Computed values

| Crystal | Case | Functional | Remark | E_ads of the molecule (negative = bound) [eV] |
|---|---|---|---|---|
| bare (0001) face of ruthenium | bis(cyclopentadienyl)cobalt adsorbed on a full inhibitor layer of aniline (bound by aniline → C6H6N* + ½ H2; 1.9 per nm²), less one molecule per cell,, 1.57 nm² cell | rev-vdW-DF2//r2SCAN+rVV10 | not checked against measurements | -1.31 |
| a-HfO2 with a surface OH coverage of 6.7 per nm² | tris(methylcyclopentadienyl)yttrium adsorbed on a full inhibitor layer of (dimethylamino)trimethylsilane (bound by SiMe3(NMe2) + H* → SiC3H9* + C2H7N; 2.5 per nm²), less one molecule per cell,, 1.19 nm² cell | rev-vdW-DF2//r2SCAN+rVV10 | not checked against measurements; one patch of a glass that a learned potential made | -0.87 |
| a-SiO2 with a surface OH coverage of 4.1 per nm² | Mo(CO)6 adsorbed on a full inhibitor layer of octylphosphonic acid (bound by OctPO3H2 + OH* → PC8H18O3* + H2O; 4.1 per nm²), 1.45 nm² cell | r2SCAN+rVV10 | not checked against measurements; one patch of a glass that a learned potential made; the slab has a lower form | -0.51 |
| bare (110) face of tungsten | HfCl4 adsorbed on a full inhibitor layer of benzoic acid (bound by PhCOOH → C7H5O2* + ½ H2; 2.0 per nm²), less one molecule per cell,, 1.48 nm² cell | r2SCAN+rVV10 | not checked against measurements | -3.54 |
| Cu(100) with 0.5 ML Cl in fourfold hollows, c(2×2) | Mo(CO)6 adsorbed, 1.01 nm² cell | rev-vdW-DF2//r2SCAN+rVV10 | not checked against measurements | -0.32 |
| clean TiN(100) | Mo(CO)6 adsorbed on a full inhibitor layer of bis(dimethylamino)dimethylsilane (bound by SiMe2(NMe2)2 → SiC4H12N* + C2H6N*; 1.1 per nm²), 1.78 nm² cell | optB88-vdW//r2SCAN+rVV10 | not checked against measurements | -0.76 |
| Mo(110) surface covered by half a monolayer of oxygen on triply coordinated sites in a (2×1) pattern | MoO2Cl2 adsorbed on a full inhibitor layer of aniline (bound by aniline → C6H6N* + ½ H2; 3.9 per nm²), less one molecule per cell,, 1.82 nm² cell | r2SCAN+rVV10 | not checked against measurements | -2.12 |